Simulation summary

PBEsol+DMFT predicts that Pb<sub>2</sub>NiN<sub>2</sub> (lead nickel nitride) (I4/mmm, no. 139) (with the lattice vectors of Ca<sub>2</sub>NiN<sub>2</sub>) has a max. long-lived d moment (PM state) of 0.090 Bohr magnetons, a largest instantaneous d-shell moment m<sub>inst</sub> of 0.931 Bohr magnetons and a quasiparticle mass enhancement of 1.162.
PBEsol+DMFT gives Ge<sub>2</sub>MnSe<sub>4</sub> (R-3m, no. 166) (at 2 GPa) a max. long-lived d moment (PM state) of 3.846 Bohr magnetons and a largest instantaneous d-shell moment m<sub>inst</sub> of 3.978 Bohr magnetons.
PBEsol+DMFT predicts that Mn2ZnGaGe2 (Cmcm) has a max. long-lived d moment (PM state) of 2.314 Bohr magnetons and a largest instantaneous d-shell moment m<sub>inst</sub> of 2.818 Bohr magnetons.
PBEsol+DMFT gives BeMn<sub>3</sub>Se<sub>4</sub> (beryllium manganese selenide) (Cm, no. 8) a max. long-lived d moment (PM state) of 4.737 Bohr magnetons and a largest instantaneous d-shell moment m<sub>inst</sub> of 4.764 Bohr magnetons.
PBEsol+DMFT gives TiPtS<sub>3</sub>Te (P3m1, no. 156) a max. long-lived d moment (PM state) of 0.116 Bohr magnetons, a largest instantaneous d-shell moment m<sub>inst</sub> of 1.510 Bohr magnetons and a quasiparticle mass enhancement of 1.148.
PBEsol+DMFT predicts that NaYRuH<sub>6</sub> (sodium yttrium ruthenium hydride) (F-43m, no. 216) (biaxially strained by -1.6% in the (111) plane) has a max. long-lived d moment (PM state) of 0.000 Bohr magnetons and a largest instantaneous d-shell moment m<sub>inst</sub> of 1.278 Bohr magnetons.
PBEsol+DMFT predicts that RhAsSe (P213) (at 20 GPa) has a max. long-lived d moment (PM state) of 0.000 Bohr magnetons and a largest instantaneous d-shell moment m<sub>inst</sub> of 1.161 Bohr magnetons.
PBEsol+DMFT predicts that HfCoV<sub>2</sub>Ge<sub>2</sub> (hafnium cobalt vanadium germanide) (I4mm, no. 107) has a max. long-lived d moment (PM state) of 0.529 Bohr magnetons, a largest instantaneous d-shell moment m<sub>inst</sub> of 1.852 Bohr magnetons and a quasiparticle mass enhancement of 1.381.
PBEsol+DMFT predicts that LaNiSi2 (R3m) has a max. long-lived d moment (PM state) of 0.014 Bohr magnetons, a largest instantaneous d-shell moment m<sub>inst</sub> of 0.966 Bohr magnetons and a quasiparticle mass enhancement of 1.030.
PBEsol+DMFT predicts that the Fe-Au compound FeAu<sub>3</sub> (Pmmn, no. 59) has a max. long-lived d moment (PM state) of 2.798 Bohr magnetons and a largest instantaneous d-shell moment m<sub>inst</sub> of 2.887 Bohr magnetons.
PBEsol+DMFT predicts that Na<sub>2</sub>LiRhH<sub>6</sub> (sodium lithium rhodium hydride) (P-3m1, no. 164) (biaxially strained by +1.6% in the (0001) plane) has a max. long-lived d moment (PM state) of 0.000 Bohr magnetons and a largest instantaneous d-shell moment m<sub>inst</sub> of 1.038 Bohr magnetons.
PBEsol+DMFT predicts that Cs3CuF6 (P-1) (at 2 GPa) has a max. long-lived d moment (PM state) of 1.799 Bohr magnetons and a largest instantaneous d-shell moment m<sub>inst</sub> of 1.846 Bohr magnetons.
PBEsol+DMFT predicts that the Mn-Cu-Zn compound MnCuZn<sub>6</sub> (P4/mmm, no. 123) (+2% biaxial (001) strain at constant perpendicular cell length) has a max. long-lived d moment (PM state) of 2.887 Bohr magnetons and a largest instantaneous d-shell moment m<sub>inst</sub> of 3.119 Bohr magnetons.
PBEsol+DMFT gives MnAs<sub>2</sub> (manganese arsenide) (Pnnm, no. 58) a max. long-lived d moment (PM state) of 1.194 Bohr magnetons, a largest instantaneous d-shell moment m<sub>inst</sub> of 2.169 Bohr magnetons and a quasiparticle mass enhancement of 2.570.
PBEsol+DMFT predicts that the Nb-Au-Al compound NbAuAl<sub>2</sub> (P4/mmm, no. 123) (with the lattice vectors of NbRhAl<sub>2</sub>) has a max. long-lived d moment (PM state) of 0.059 Bohr magnetons, a largest instantaneous d-shell moment m<sub>inst</sub> of 1.705 Bohr magnetons and a quasiparticle mass enhancement of 1.073.
PBEsol+DMFT predicts that L10 VIr (biaxially strained by -0.5% in the (100) plane) has a max. long-lived d moment (PM state) of 0.292 Bohr magnetons, a largest instantaneous d-shell moment m<sub>inst</sub> of 1.863 Bohr magnetons and a quasiparticle mass enhancement of 1.262.